DFT results

When a single Rh adatom at a B step (with a triangular microfacet), with Ag in every second site of its edge, of Rh(111) is calculated with RPBE (remark: the adatom is metastable, as it's lower once it enters or rearranges the surface; the added element's arrangement is assumed), the total-energy difference, adatom at the base of the step minus adatom on the terrace is -0.671 eV.

We ran r2SCAN+rVV10 on an isolated Cu atom adsorbed at the B-type ledge of Ru(0001) (triangular microfacet geometry) (remark: the slab's magnetism may be an artefact) and found that its total-energy difference, adatom at the base of the step minus adatom on the terrace is -0.551 eV.

When a single Ir adatom at an A step (with a square microfacet), with Ta in every second site of its edge, of Ir(111) is calculated with r2SCAN+rVV10 (remark: the added element's arrangement is assumed), the total-energy difference, adatom at the base of the step minus adatom on the terrace is -1.928 eV.

When a lone copper adatom at a B step on Cu(111) whose edge has bismuth in every second site is calculated with r2SCAN+rVV10 (remark: the adatom is metastable, as it's lower once it enters or rearranges the surface; the adatom is partly embedded, or the surface buckles under it; the added element's arrangement is assumed), the total-energy difference, adatom at the base of the step minus adatom on the terrace is -0.532 eV.

We ran DFT (PBEsol) on a single Mo adatom at a close-packed step on Mo(110) with 50% Cu in the edge row, at every other site (remark: the adatom is metastable, as it's lower once it enters or rearranges the surface; the added element's arrangement is assumed) and found that its total-energy difference, adatom at the base of the step minus adatom on the terrace is -0.698 eV.